We ran HSE06 on KAgF4 in I4/mcm and found that its enthalpy of formation is -1.77 eV per atom.
When Ta in Fd$\bar{3}$m is calculated with PBE, the enthalpy of formation is 0.11 eV per atom.
We ran r2SCAN on Cs2Tl7F9 in R3 and found that its enthalpy of formation is -2.06 eV per atom.
We ran rev-vdW-DF2 on Tl2BiSbTe4 in R-3m and found that its enthalpy of formation is -0.25 eV per atom.
We ran r2SCAN+U on lithium manganese oxide (LiMn$_{4}$O$_{8}$) in I4$_{1}$/a and found that its enthalpy of formation is -1.87 eV per atom.
When LaFeNi4 in Cmmm is calculated with r2SCAN, the enthalpy of formation is -0.20 eV per atom. As measured, LaFeNi4 (CaCu5 type, P6/mmm) has a formation enthalpy of -129.7 kJ/mol (298 K, calorimetry).
When ThNCl in P4/nmm is calculated with HSE06, the enthalpy of formation is -2.28 eV per atom.
We ran r2SCAN on strontium hafnium titanium oxide (Sr$_{2}$HfTiO$_{6}$) in P4/mbm and found that its enthalpy of formation is -3.54 eV per atom.